Simulation summary

Compound, Symmetry, System, Theory, Remark, E_surf [J m⁻²]
(210)-oriented Na3AgGeTe4 surface, P-43n, -, r²SCAN+rVV10, perhaps lowered by a distortion, 0.3
(10-14)-oriented SrThAs2 surface, R-3m, -, r²SCAN+rVV10, -, 0.8
(102)-oriented RuBe3 surface, Pmmn, -, r2SCAN meta-GGA, -, 2.5
(101)-oriented Rb16PdGe7Cl46 surface, I4/mmm, -, r²SCAN+rVV10, -, 0.2
(213)-oriented Pd2AgHg surface, I4/mmm, -, GGA-PBEsol, -, 1.4
(102)-oriented Ac2O2Te surface, I4/mmm, -, r²SCAN+rVV10, -, 0.9
(10-13)-oriented ZrTi3Ta16N24 surface, P312, -, r2SCAN meta-GGA, -, 2.5
MoB4, P63/mmc, (10-10) surface, r2SCAN meta-GGA, -, 2.9
(104)-oriented Ti4Nb2GaAlH2 surface, Amm2, -, GGA-PBEsol, -, 2.2
(11-20)-oriented KGa5SnP6 surface, R3m, -, r2SCAN meta-GGA, -, 0.9
PON, P212121, (001) surface, r2SCAN meta-GGA, -, 1.1
(001)-oriented NaAgIn2S4 surface, Imma, -, r2SCAN meta-GGA, -, 0.4
(100)-oriented CsXeF5 surface, Pnma, -, r²SCAN+rVV10, -, 0.3
(01-12)-oriented Al2(CN2)3 surface, R-3c, -, r2SCAN meta-GGA, -, 0.5
LiGeTe2, P-1, (011) surface, r2SCAN meta-GGA, -, 0.1
(211)-oriented Zn4CoS5 surface, I-4, -, r2SCAN meta-GGA, may be polar, 0.8
HfBeGe, P63/mmc, (20-23) surface, r2SCAN meta-GGA, -, 1.9
(10-11)-oriented Mg3Rh3In surface, R-3m, -, r2SCAN meta-GGA, -, 1.4
(11-21)-oriented PbSn2O6 surface, P321, -, r2SCAN meta-GGA, -, 1.2
(112)-oriented YPt2Be2 surface, I4/mmm, -, DFT-LDA, -, 1.9
(100)-oriented TaPdPt2 surface, P21/m, -, r2SCAN meta-GGA, -, 2.0
Cu2SbI2, R3m, (0001) surface, r²SCAN+rVV10, -, 0.1
ScCu2Si2, I4/mmm, (103) surface, r2SCAN meta-GGA, -, 1.4
(310)-oriented HfTiN surface, Cmmm, -, r2SCAN meta-GGA, -, 2.2
Cs2CdGeTe4, C2, (100) surface, r²SCAN+rVV10, -, 0.2
(401)-oriented SbAsTe3 surface, C2/m, -, r²SCAN+rVV10, -, 0.2
(010)-oriented Pb2TeS surface, Pmn21, -, r2SCAN meta-GGA, -, 0.2
Sc2TeO6, P42/mnm, (211) surface, r2SCAN meta-GGA, -, 1.5
Nb19Ge5, P2/m, (11-5) surface, r2SCAN meta-GGA, -, 2.2
(201)-oriented As2Se3 surface, C2/m, -, r²SCAN+rVV10, -, 0.2
(10-14)-oriented ScTaN2 surface, P63/mmc, -, r2SCAN meta-GGA, -, 2.9
(100)-oriented delta-Ni2Si surface, -, ISPIN = 1, r2SCAN meta-GGA, -, 2.0